Simulation summary

compound, symmetry, theory, efficiency of one zone of a flat lens at a wavelength of 365 nm [%]
Ca1 Na1 O6 Ta1 Ti1, No. 4, "Meep, on r2SCAN with the gap of HSE06", 77
Bi2 Ca2 O12 Ta2 Ti1, No. 1, "Meep, on r2SCAN with the gap of HSE06", 77
Hf2 N2 O1, No. 165, "Meep, on r2SCAN with the gap of HSE06", 90
Bi1 Nb1 O4, No. 15, "Meep, on r2SCAN with the gap of HSE06", 89
Li2 O9 Ti4, No. 11, "Meep, on r2SCAN with the gap of HSE06", 73
ordered Hf0.5Ti0.5O2, No. 15, "Meep, on r2SCAN with the gap of HSE06", 79